hexagonal InGaO3(11-20) on an orthorhombic SiSe2(010) substrate was studied in r2SCAN+rVV10 with HSE06 band edges, where its valence-band offset (InGaO3 minus SiSe2) equals -0.33 eV and its conduction-band offset (InGaO3 minus SiSe2) equals 0.31 eV.

cubic ZnSe(110) on a tetragonal AlInAs2(100) [zincblende (110)] substrate was studied in r2SCAN+rVV10 with HSE06 band edges (remark: not checked against measurements), where its valence-band offset (ZnSe minus AlInAs2) equals -0.89 eV and its conduction-band offset (ZnSe minus AlInAs2) equals 0.05 eV.

Within r2SCAN+rVV10 with dielectric-dependent hybrid r2SCAN band edges, I-42d CuAlTe2(110) on F-43m InAs(110) is found to have a valence-band offset (CuAlTe2 minus InAs) of -0.02 eV.

orthorhombic PtF4(100) on a rhombohedral SnSb2Te4(0001) substrate was studied in r2SCAN+rVV10 with HSE06 band edges, where its valence-band offset (PtF4 minus SnSb2Te4) equals -2.16 eV and its conduction-band offset (PtF4 minus SnSb2Te4) equals 0.92 eV.

Within HSE06, I-42d AgInTe2(110) on P-4m2 HgCdTe2(100) [zincblende (110)], fit 2 (remark: not checked against measurements) is found to have a valence-band offset (AgInTe2 minus HgCdTe2) of 0.07 eV and a conduction-band offset (AgInTe2 minus HgCdTe2) of 0.41 eV.

orthorhombic BaTiO3(010) on an orthorhombic SrY2O4(001) substrate was studied in r2SCAN+rVV10 with HSE06 band edges, where its valence-band offset (BaTiO3 minus SrY2O4) equals -0.11 eV and its conduction-band offset (BaTiO3 minus SrY2O4) equals -1.90 eV.

Within r2SCAN+rVV10 with HSE06 band edges, tetragonal AgLaOS(001) on a cubic ZnS(110) substrate is found to have a valence-band offset (AgLaOS minus ZnS) of 1.02 eV and a conduction-band offset (AgLaOS minus ZnS) of 0.01 eV.

Within r2SCAN+rVV10 with HSE06 band edges, F-43m CdS(110) on Fm-3m Xe(110) is found to have a valence-band offset (CdS minus Xe) of 1.81 eV and a conduction-band offset (CdS minus Xe) of -3.05 eV.